{"compound": "the gas-phase dissociation TiCpBr2 → TiBr2 + Cp", "method": "B2GP-PLYP-D3(BJ)//ωB97X-D3(BJ)", "remark": "not checked against measurements", "bond dissociation energy at 0 K [eV]": 4.15}
{"compound": "the gas-phase dissociation RuCl3(OH) → RuCl2(OH) + Cl", "method": "ωB97M-V//ωB97X-D3(BJ)", "remark": "not checked against measurements; a ground state's spin is unsure", "bond dissociation energy at 0 K [eV]": 2.48}
{"compound": "gas-phase dissociation Mo(O)Et → MoO + C2H5", "method": "PBE0-D3(BJ)//ωB97X-D3(BJ)", "remark": "not checked against measurements", "bond dissociation energy at 0 K [eV]": 2.63}
{"compound": "reaction Ru(CO)3(OH2)(g) → Ru(CO)2(OH2)(g) + CO(g)", "method": "r²SCAN-D4//ωB97X-D3(BJ)", "remark": "not checked against measurements", "bond dissociation energy at 0 K [eV]": 1.82}
{"compound": "reaction SiH3(CF3)(g) → SiH3(g) + CF3(g)", "method": "ωB97M-V//ωB97X-D3(BJ)", "remark": "not checked against measurements", "bond dissociation energy at 0 K [eV]": 3.72}
{"compound": "the gas-phase dissociation Ti(NEt2)2 → Ti(NEt2) + NEt2", "method": "r²SCAN-D4//ωB97X-D3(BJ)", "remark": "not checked against measurements; a ground state's spin is unsure", "bond dissociation energy at 0 K [eV]": 3.42}
{"compound": "gas-phase dissociation SnMeCl → SnCl + CH3", "method": "r²SCAN-D4//ωB97X-D3(BJ)", "remark": "not checked against measurements", "bond dissociation energy at 0 K [eV]": 2.18}
{"compound": "cleavage of the SnO–Br bond in gas-phase SnOBr", "method": "PBE0-D3(BJ)//ωB97X-D3(BJ)", "remark": "not checked against measurements", "bond dissociation energy at 0 K [eV]": 1.60}
{"compound": "reaction BCl2(O2CH)(g) → BCl2(g) + O2CH(g)", "method": "CCSD(T)//ωB97X-D3(BJ)", "remark": "not checked against measurements", "bond dissociation energy at 0 K [eV]": 5.71}
{"compound": "gas-phase dissociation SiF3(dmp) → SiF2(dmp) + F", "system": "dmp: 3-dimethylaminopropyl", "method": "ωB97M-V//ωB97X-D3(BJ)", "remark": "not checked against measurements", "bond dissociation energy at 0 K [eV]": 6.91}
{"compound": "cleavage of the RuI–I bond in gas-phase RuI2", "method": "r²SCAN-D4//ωB97X-D3(BJ)", "remark": "not checked against measurements; includes a large, rough spin-orbit shift", "bond dissociation energy at 0 K [eV]": 2.99}
{"compound": "gas-phase dissociation Rh(allyl)(CO)3 → Rh(CO)3 + allyl", "method": "B2GP-PLYP-D3(BJ)//ωB97X-D3(BJ)", "remark": "not checked against measurements", "bond dissociation energy at 0 K [eV]": 2.65}
{"compound": "gas-phase dissociation TaCl3(OtBu) → TaCl2(OtBu) + Cl", "method": "PBE0-D3(BJ)//ωB97X-D3(BJ)", "remark": "not checked against measurements", "bond dissociation energy at 0 K [eV]": 4.37}
{"compound": "cleavage of the MoF2–Cl bond in gas-phase MoF2Cl", "method": "CCSD(T)//ωB97X-D3(BJ)", "remark": "not checked against measurements", "bond dissociation energy at 0 K [eV]": 4.12}
{"compound": "the gas-phase dissociation GeCl2(NMe3) → GeCl(NMe3) + Cl", "method": "ωB97M-V//ωB97X-D3(BJ)", "remark": "not checked against measurements", "bond dissociation energy at 0 K [eV]": 4.20}
{"compound": "the gas-phase dissociation AlO2 → AlO + O", "method": "ωB97M-V//ωB97X-D3(BJ)", "remark": "not checked against measurements", "bond dissociation energy at 0 K [eV]": 3.81}
{"compound": "the gas-phase dissociation SiHEt3 → SiEt3 + H", "method": "B2GP-PLYP-D3(BJ)//ωB97X-D3(BJ)", "remark": "not checked against measurements", "bond dissociation energy at 0 K [eV]": 3.91}
{"compound": "gas-phase dissociation SiEt2Cl → SiEt2 + Cl", "method": "r²SCAN-D4//ωB97X-D3(BJ)", "remark": "not checked against measurements", "bond dissociation energy at 0 K [eV]": 4.12}
{"compound": "gas-phase dissociation Nb(NtBu)(OH)2 → Nb(NtBu)(OH) + OH", "method": "PBE0-D3(BJ)//ωB97X-D3(BJ)", "remark": "not checked against measurements; a ground state's spin is unsure", "bond dissociation energy at 0 K [eV]": 5.22}
{"compound": "the gas-phase dissociation AlF3(thf) → AlF2(thf) + F", "system": "thf: tetrahydrofuran", "method": "r²SCAN-D4//ωB97X-D3(BJ)", "remark": "not checked against measurements", "bond dissociation energy at 0 K [eV]": 7.03}
{"compound": "reaction Si2H5(NiPr2)(g) → NiPr2(g) + Si2H5(g)", "system": "parent molecule: (diisopropylamino)disilane", "method": "r²SCAN-D4//ωB97X-D3(BJ)", "remark": "not checked against measurements", "bond dissociation energy at 0 K [eV]": 3.25}
{"compound": "cleavage of the GaH(OH2)–H bond in gas-phase GaH2(OH2)", "method": "ωB97M-V//ωB97X-D3(BJ)", "remark": "not checked against measurements", "bond dissociation energy at 0 K [eV]": 1.73}
{"compound": "the gas-phase dissociation TeEtCl → TeEt + Cl", "method": "B2GP-PLYP-D3(BJ)//ωB97X-D3(BJ)", "remark": "not checked against measurements", "bond dissociation energy at 0 K [eV]": 2.61}
{"compound": "the gas-phase dissociation RhCp(C2H4)(CO) → Rh(C2H4)(CO) + Cp", "method": "PBE0-D3(BJ)//ωB97X-D3(BJ)", "remark": "not checked against measurements", "bond dissociation energy at 0 K [eV]": 3.51}